## CoNiSi (Pnma), neutral Ni vacancy, nickel chemical potential at its upper limit
DFT-r2SCAN results
unrelaxed formation energy: 1.63 eV
change of net moment: 0.2 μB